[HSE06 on r2SCAN geometries] amorphous In-Ga-O with In:Ga = 3:1, O atom (bonded to 3 In; 3.71 Å from the defect) at interstitial H (charge -1; as H on metal; nearest metals In at 1.8 Å, Ga at 2.1 Å, In at 2.7 Å, In at 2.9 Å and In at 3.3 Å) (remark: such values missed their lab check; a learned potential made the glass; usually not the lowest form at this charge): quadrupole coupling C_Q of ¹⁷O = 4.75 MHz
[HSE06 on r2SCAN geometries] amorphous In-Ga oxide (In:Ga = 1:1), O atom (bonded to 2 In and 1 Ga; 2.83 Å from the defect) at an O vacancy holding one H (charge -1; as H on metal; the missing O was bonded to 1 In and 2 Ga; nearest metals Ga at 1.7 Å, In at 2.0 Å, Ga at 3.0 Å, Ga at 3.5 Å and Ga at 3.5 Å) (remark: such values missed their lab check; a learned potential made the glass; it may ionize in a larger cell; metals trap two of the electrons, and in HSE06 such forms are almost never as stable as charge +1; includes a lasting rearrangement of the glass): quadrupole coupling C_Q of ¹⁷O = 6.04 MHz